First-principles data

PBEsol+DMFT gives monoclinic CoFBr in P21/m a largest lasting magnetic moment of any d shell in the paramagnetic regime of 2.914 μB and a largest instantaneous d-shell magnetic moment of 2.930 μB.

PBEsol+DMFT gives monoclinic AlZnNi3Ca in P2/m a largest lasting magnetic moment of any d shell in the paramagnetic regime of 0.087 μB, a largest instantaneous d-shell magnetic moment of 0.964 μB and a mass enhancement factor of 1.288.

PBEsol+DMFT gives orthorhombic InCr2B2 in Cmmm (+1.5% uniaxial strain along [010]) a largest lasting magnetic moment of any d shell in the paramagnetic regime of 0.410 μB, a largest instantaneous d-shell magnetic moment of 1.966 μB and a mass enhancement factor of 1.407.

PBEsol+DMFT predicts that Cu2Ni4Sn3Sb3 in R32 has a largest lasting magnetic moment of any d shell in the paramagnetic regime of 0.049 μB, a largest instantaneous d-shell magnetic moment of 0.952 μB and a mass enhancement factor of 1.127.

PBEsol+DMFT gives cubic PdFe4Hf in F-43m (+4.5% shear strain between [110] and [001]) a largest lasting magnetic moment of any d shell in the paramagnetic regime of 1.598 μB, a largest instantaneous d-shell magnetic moment of 2.277 μB and a mass enhancement factor of 3.537.

PBEsol+DMFT predicts that trigonal WHf3Ti2C3 in P3m1 has a largest lasting magnetic moment of any d shell in the paramagnetic regime of 0.109 μB, a largest instantaneous d-shell magnetic moment of 1.569 μB and a mass enhancement factor of 1.058.

PBEsol+DMFT gives Zr3PdZn2 in P4/mmm a largest lasting magnetic moment of any d shell in the paramagnetic regime of 0.033 μB, a largest instantaneous d-shell magnetic moment of 0.800 μB and a mass enhancement factor of 1.007.

PBEsol+DMFT gives tetragonal copper monoxide in P42/mmc (+4.5% biaxial strain in the (100) plane, other dimensions held) a largest lasting magnetic moment of any d shell in the paramagnetic regime of 0.872 μB and a largest instantaneous d-shell magnetic moment of 0.955 μB.

PBEsol+DMFT predicts that ilmenite-type sodium metaniobate in R-3 has a largest lasting magnetic moment of any d shell in the paramagnetic regime of 0.061 μB and a largest instantaneous d-shell magnetic moment of 1.363 μB.

PBEsol+DMFT predicts that MnZn3Te4 in P-42m has a largest lasting magnetic moment of any d shell in the paramagnetic regime of 4.816 μB and a largest instantaneous d-shell magnetic moment of 4.835 μB.

PBEsol+DMFT gives orthorhombic BiCoTe in Pmn21 a largest lasting magnetic moment of any d shell in the paramagnetic regime of 0.173 μB, a largest instantaneous d-shell magnetic moment of 1.360 μB and a mass enhancement factor of 1.370.

PBEsol+DMFT predicts that YRu2GeAs in I4mm has a largest lasting magnetic moment of any d shell in the paramagnetic regime of 0.081 μB, a largest instantaneous d-shell magnetic moment of 1.454 μB and a mass enhancement factor of 1.083.